Calculated properties

| compound | case | method | remark | result |
|---|---|---|---|---|
| amorphous SiO2 surface bearing 4.1 OH groups per nm² | reaction O-H* + O-W(NtBu)2(NMe2)* → (O)2W(NtBu)2* + HNMe2 (later ligand exchange; following O-H* + W(NtBu)2(NMe2)2 → O-W(NtBu)2(NMe2)* + HNMe2; the grafted W is bonded to one O of the surface), lateral cell area of 1.45 nm² | r²SCAN+rVV10 | not checked against measurements; may be largely strain; one patch of a glass that a learned potential made | E_rxn to fully separated products 0.76 eV; reaction energy with products still adsorbed -0.01 eV; E_des of the gaseous product 0.77 eV |
| amorphous Si3N4 with 4.3 NH2 and 4.3 NH per 100 Å² of surface | reaction N-H* + Ru(PhEt)(Et-chd) → N-Ru(Et-chd)(PhEt·H)* (Ru(PhEt)(Et-chd) = (1-ethyl-1,4-cyclohexadiene)(ethylbenzene)ruthenium) at a full inhibitor layer of butanal (bound by butanal → C4H8O*; 0.9 per nm²), slab cell with a surface area of 1.16 nm² | r²SCAN+rVV10 | not checked against measurements; its edge-sharing tetrahedra may be unusually reactive; one patch of a glass that a learned potential made; the slab has a lower form | energy of the adsorbed products relative to the separated reactants 0.26 eV |
| *CH2NH2 → *CHNH2 + *H on NiSi2(111) (Si-terminated) | - | r²SCAN+rVV10//rev-vdW-DF2 | not checked against measurements | ΔEr (each adsorbed species calculated separately) 0.59 eV |
| reaction Ti(N(CH3)2)2Cl* + AlH3Cl* → TiH(N(CH3)2)2Cl* + AlH2Cl* on Al-terminated γ-TiAl(110) | - | RPBE//rev-vdW-DF2 | this method puts whole depositions too far uphill; a bond is so stretched that an adsorbate may be little more than its pieces | ΔEr (each adsorbed species calculated separately) -0.07 eV |
| surface reaction SiClCH3* → SiCH3* + Cl* on the Ni-terminated δ-Ni2Si(100) surface (axes b < a < c) | - | optB88-vdW//rev-vdW-DF2 | not checked against measurements | ΔEr (each adsorbed species calculated separately) -0.13 eV |
| SiCl3I* → SiCl3* + I* on the Si-terminated (10-11) surface of hexagonal MoSi2 | - | rev-vdW-DF2 | not checked against measurements; the surface itself rearranges | ΔEr (each adsorbed species calculated separately) -1.09 eV |
| the reaction Al(CH3CH(CH2)CH3)(Cp)* → Al(CH3CH(CH2)CH3)* + (Cp)* on Al-terminated θ-CuAl2(001) | - | r²SCAN+rVV10//rev-vdW-DF2 | this method puts whole depositions too far uphill; a bond is so stretched that an adsorbate may be little more than its pieces | ΔEr (each adsorbed species calculated separately) -0.20 eV |
| Al(C2H5)2Cl(ads) → Al(C2H5)Cl(ads) + C2H5(ads) on mixed-terminated (Al/Ir) IrAl(110) | - | rev-vdW-DF2 | this method puts whole depositions too far uphill | ΔEr (each adsorbed species calculated separately) -0.29 eV |